crystal	space group	system	theory	remark	result
cubic Al12V	Im-3, No. 204	gallium atom occupying an aluminum lattice site (Ga_Al), 1 in 24	DFT (r2SCAN)	-	density of states within about 0.4 eV of the Fermi energy 0.496 states/eV per atom
tetragonal Ag8Sc10SiSn	I4/mmm, No. 139	-	PET-MAD-S 1.6 (machine-learned potential)	-	polycrystalline shear wave velocity 2.097 km s⁻¹; elastic Debye temperature θD 258.0 K
hexagonal BaPd6Si4	P-6m2, No. 187	-	MS1	-	density of states within about 0.4 eV of the Fermi energy 0.396 states/eV per atom
Pt4Cu5Ge	P-1	-	HISS	-	density of states within about 0.4 eV of the Fermi energy 0.216 states/eV per atom
rhombohedral F6K4Pb	R-3c, No. 167	neutral copper at an interstitial site (Cu_i), 44-atom cell, from the pure elements	MACE-MPA-0 (machine-learned potential)	doubtful: the cell, or its vacuum, may be too small for this result	energy of formation 1.39 eV
SrCuO2	Cmcm	-	DFT (r2SCAN)	-	E_f -1.92 eV per atom
cubic CoH6LaSr	F-43m, No. 216	-	DFT (PBEsol)	-	lowest Γ-point phonon frequency excluding acoustic modes (imaginary reported as negative) 136.4 cm^-1
orthorhombic AlAu3Ga4Y2	C222, No. 21	zirconium atom occupying an yttrium lattice site (Zr_Y), 1 in 6	DFT (PBEsol)	-	substitution energy 1.21 eV
hexagonal Br3FrNi	P63/mmc, No. 194	neutral antisite bromine on the nickel sublattice (Br_Ni), 30-atom cell	HSE03	-	computed max. energy gap near EF 1.634 eV; computed HOMO-LUMO energy gap ΔEHL 1.286 eV; net spin magnetisation per cell 13 Bohr magnetons; largest single-site spin moment (m_max) 1.639 Bohr magnetons
trigonal SSe2Zn3	P31m, No. 157	-	r²SCAN+rVV10	-	computed max. energy gap near EF 2.029 eV; computed HOMO-LUMO energy gap ΔEHL 2.029 eV
trigonal AlC2TaTi2	P-3m1, No. 164	-	rev-vdW-DF2	-	density of states within about 0.4 eV of the Fermi energy 0.346 states/eV per atom
Ag4Cu	-	(001) thin film, about 9 Å thick ({111} on the underlying cubic axes), with Au for the outermost Ag	DFT (r2SCAN)	-	vacuum work function 4.96 eV
(010) rhombohedral Cd4HgS3Se2 surface	R3m, No. 160	4.2 Å film	hybrid DFT (HSE06)	-	computed direct gap Eg,dir 2.719 eV
(010) monoclinic BiCuO2 surface	C2/m, No. 12	5.4 Å film	DFT (r2SCAN)	-	conduction band minimum below the vacuum level 3.30 eV
orthorhombic Ca4GeO8Si	Cmmm, No. 65	-	SevenNet-l3i5 (machine-learned potential)	-	maximum phonon frequency at Γ (simulation cell) 791.0 cm^-1; excess enthalpy over a mechanical mixture of I4/mmm Ca2SiO4 and I4/mmm Ca2GeO4 1.576 meV/atom
trigonal CoF2O6S2	P-3, No. 147	neutral sulfur self-interstitial (S_i), 33-atom cell	r²SCAN+rVV10	-	net spin magnetisation per cell 9 Bohr magnetons; largest single-site spin moment (m_max) 2.667 Bohr magnetons
orthorhombic AgCu	Cmmm, No. 65	-	EAM (force field)	-	bulk elastic modulus 126 GPa
rhombohedral Ba3O9W2	R-3c, No. 167	selenium atom occupying a tungsten lattice site (Se_W), 1 in 4	RS-DDH	-	computed max. energy gap near EF 5.692 eV; computed HOMO-LUMO energy gap ΔEHL 5.692 eV
Co6PdNi	P3m1	(11-20) surface, 3.8 Å film	HSEsol	doubtful: the run may have ended in a false, metastable or unconverged electronic or spin state	vacuum work function 4.18 eV
VPd3Cu2	-	(101) film, about 13 Å thick ({301} on the underlying tetragonal axes)	DFT (r2SCAN)	-	density of states within about 0.2 eV of the Fermi energy 0.699 states/eV per atom
Ca3PdGa3Ge2	P31m	-	DFT (LDA)	-	density of states within about 0.4 eV of the Fermi energy 0.369 states/eV per atom
rhombohedral Se3Y2	R-3c, No. 167	-	DFT (LDA)	doubtful: it includes the strain energy of another functional's geometry	E_f -1.86 eV per atom
(11-20) rhombohedral Al5AsP2Sb2 surface	R3m, No. 160	8.2 Å film	GAM	-	conduction band minimum below the vacuum level 3.85 eV
cubic Ba2O6TiZr	Fm-3m, No. 225	indium atom occupying a titanium lattice site (In_Ti), 1 in 4	BEEF-vdW	doubtful	net spin magnetisation per cell 0.304 Bohr magnetons; largest single-site spin moment (m_max) 0.025 Bohr magnetons